CH3O adsorbed on Rh(111) precovered with 1.9 (EtCp) per nm², 1.57 nm² cell
functional: optB88-vdW//rev-vdW-DF2
remark: the same calculation in rev-vdW-DF2 missed its lab check on clean surfaces
reaction energy to form it from the gases CH4, H2O and H2: 0.89 eV